Calculated properties

DFT-r2SCAN gives an O atom (bonded to 2 In and 2 Zn at 1.99 to 2.09 Å) in amorphous InGaZnO4 (cooled at 270 K/ps) (defect-free, quenched sample 3) (remark: such values missed their lab check; a learned potential made the glass) a ¹⁷O C_Q of -2.33 MHz and a quadrupole asymmetry parameter η of 0.65.